First-principles data

Compound & Space group & Case & Theory & Remark & Substitution energy [eV] \\
\hline
trigonal Cr$_{3}$Ta$_{2}$NbC$_{6}$ & P3m1, trigonal & silicon incorporated on the carbon sublattice (Si$_{C}$) (site 5 of 6), site fraction 1/24 & PET-OMat-S (machine-learned potential) & - & 0.58 \\
BaWO4 & C2/c & Se substituting for W, 1 in 4 & HSE06 hybrid DFT & doubtful & 5.73 \\
Heusler Co$_{2}$FeSi & - & gallium incorporated on the iron sublattice (Ga$_{Fe}$), site fraction 1/8 & r2SCAN meta-GGA & - & 0.38 \\
monoclinic Y$_{5}$ZrN$_{6}$ & C2/m, monoclinic & carbon incorporated on the nitrogen sublattice (C$_{N}$) (site 1 of 2), site fraction 1/18 & DFT (PBEsol) & - & 3.05 \\
tetragonal CuInTe$_{2}$ & I$\bar{4}$2d, tetragonal & silicon incorporated on the indium sublattice (Si$_{In}$), site fraction 1/8 & r2SCAN meta-GGA & - & 2.03 \\
HgP2 & Cm & Sb substituting for P (site 2 of 2), 1 in 24 & MACE-MPA-0+D3(BJ) (machine-learned potential) & - & 0.26 \\
Hf2ZrTaS8 & P2/m & La substituting for Hf (site 1 of 2), 1 in 4 & rVV10 & - & 1.06 \\
cubic Cs$_{4}$Cl$_{3}$Br & Pm$\bar{3}$m, cubic & sulfur incorporated on the bromine sublattice (S$_{Br}$), site fraction 1/4 & DFT (PBEsol) & - & 3.20 \\
chalcopyrite MgSiP$_{2}$ & I$\bar{4}$2d, tetragonal & ruthenium incorporated on the magnesium sublattice (Ru$_{Mg}$), site fraction 1/10 & HSE06 hybrid DFT & doubtful: it includes the strain energy of another functional's geometry & 1.98 \\
rock-salt TaC & - & indium incorporated on the tantalum sublattice (In$_{Ta}$), site fraction 1/27 & DFT-LDA & doubtful: it includes the strain energy of another functional's geometry & 5.10 \\
H2CuSe2O6 & P21/c & Al substituting for Cu, 1 in 4 & DFT (PBEsol) & not the ground state & -5.47 \\
orthorhombic Hg$_{4}$S$_{2}$SeTe & Pmm2, orthorhombic & iodine incorporated on the selenium sublattice (I$_{Se}$), site fraction 1/4 & DFT (PBEsol) & - & 0.01 \\
orthorhombic YWC$_{2}$ & Pnma, orthorhombic & sulfur incorporated on the carbon sublattice (S$_{C}$) (next to 2 W), site fraction 1/16 & r2SCAN+SOC & doubtful: it includes the strain energy of another functional's geometry & -0.97 \\
PdIn & Pm-3m & Pt substituting for In, 1 in 16 & rev-vdW-DF2 & doubtful: it includes the strain energy of another functional's geometry & 0.43 \\
In3NPAs & Cm & O substituting for P (site 1 of 2), 1 in 6 & HSE06 hybrid DFT & doubtful: it includes the strain energy of another functional's geometry & -1.08 \\
monoclinic Pt$_{2}$Te$_{3}$ & C2/m, monoclinic & aluminum incorporated on the platinum sublattice (Al$_{Pt}$) (next to 3 Pt and 3 Te), site fraction 1/12 & DFT (PBEsol) & - & 0.31 \\